Calculated properties

compound & symmetry & functional & E_form [eV/atom] \\
\hline
SrMg2Te3 & P-3m1 & PBEsol & -1.10 \\